Calculated properties

When monoclinic lead cerium bromide (PbCe2Br8) (space group C2/m, #12) is calculated with r2SCAN+rVV10 shifted to the HSE06 gap, the long-wavelength refractive index is 1.92, the ε_inf is 3.68, the refractive index at 589 nm is 1.95, the birefringence in the long-wavelength limit is 0.111, the optical anisotropy Δn (589 nm) is 0.122 and the Abbe coefficient is 36. When monoclinic Ba2AlSbAs (space group P2_1/m, #11) is calculated with r2SCAN+rVV10, the mean imaginary part of the interband dielectric function from 800 to 2500 nm is 5.6. When Ba2Pd6BSb (space group R-3m) is calculated with r2SCAN, the shear modulus of elasticity is 28.3 GPa, the E is 76.6 GPa, the ν is 0.36, the density is 8.42 g/cm³, the bulk modulus B is 88.4 GPa and the universal elastic anisotropy (A_U) is 0.34. When Li2LaAlH8 (space group P-1) is calculated with HSE06, the calculated E_g^dir is 2.81 eV and the calculated band gap including spin-orbit coupling is 2.64 eV. When cubic rubidium silver palladium fluoride (Rb2AgPdF6) (space group Fm-3m, #225) is calculated with r2SCAN, the m(Ag) is -0.13 μ_B and the m(Pd) is 0.84 μ_B. When orthorhombic intermetallic CuAgIn (space group Ima2, #46) is calculated with r2SCAN, the Fermi-level density of states is 0.19 per eV per atom. When orthorhombic Ca5Al2Ge2N8 (space group Pbcn, #60) is calculated with r2SCAN, the shear modulus of elasticity is 76.2 GPa, the E is 191 GPa, the ν is 0.25, the density is 3.72 g/cm³, the bulk modulus B is 128 GPa and the universal elastic anisotropy (A_U) is 0.08. We ran r2SCAN on Ca3Zn3Al8 (space group Immm) (remark: metallic, and in good metals electrons carry most of the heat) and found that its ratio of bulk to shear moduli (K/G) is 1.59, its longitudinal sound velocity is 5.91 km s⁻¹, its shear wave velocity is 3.46 km s⁻¹, its Debye velocity is 3.83 km s⁻¹, its Debye temperature θ_D is 424 K and its κ_min is 0.98 W m⁻¹ K⁻¹. When monoclinic rubidium manganese tin bromide (RbMnSnBr5) (space group C2/c, #15) is calculated with r2SCAN+U+rVV10, the electron effective mass m* is 1.80 m_0. When tetragonal intermetallic TiRh2Au (space group P4/mmm, #123) is calculated with r2SCAN, the titanium 3d density of states at the Fermi energy per eV per titanium atom is 0.24, the rhodium 4d density of states at the Fermi energy per eV per rhodium atom is 0.90 and the gold 5d density of states at the Fermi energy per eV per gold atom is 0.30. When orthorhombic intermetallic Ca2Au3In4 (space group Pnma, #62) is calculated with r2SCAN, the shear modulus of elasticity is 22.2 GPa, the E is 59.9 GPa, the ν is 0.35, the density is 8.90 g/cm³, the bulk modulus B is 67.5 GPa and the universal elastic anisotropy (A_U) is 0.40. We ran r2SCAN+U on Pb2VO(SeO3)3 (space group P21/c) and found that its shortest V–O distance is 1.64 angstrom, its shortest Se–O distance is 1.68 angstrom and its shortest Pb–O distance is 2.40 angstrom. When triclinic BaSrCmNbO6 (space group P-1, #2) is calculated with r2SCAN, the energy above the convex hull is 13 meV/atom, the E_coh per atom is 6.37 eV atom⁻¹, the density is 7.23 g/cm³, the total magnetic moment is 0.00 μB per formula unit and the formation energy per atom including spin-orbit coupling is -3.253 eV atom⁻¹. When monoclinic thallium scandium plutonium selenide (Tl3ScPu2Se6) (space group C2/m, #12) is calculated with r2SCAN+rVV10, the average net Bader charge per Tl atom is 0.56 e, the average net Bader charge per Sc atom is 1.80 e, the average net Bader charge per Pu atom is 1.71 e and the average net Bader charge per Se atom is -1.15 e. We ran r2SCAN on tetragonal hafnium phosphide (HfP2) (space group P4/nmm, #129) and found that its real part of the dielectric function at 633 nm is 16 and its imaginary dielectric function ε_2(633 nm) is 23. When hexagonal barium molybdenum nitride (Ba3MoN3) (space group P6_3/m, #176) is calculated with r2SCAN+rVV10, the mean atoms-in-molecules (AIM) basin volume for Ba is 29.3 Å³, the mean atoms-in-molecules (AIM) basin volume for Mo is 20.3 Å³ and the mean atoms-in-molecules (AIM) basin volume for N is 18.4 Å³.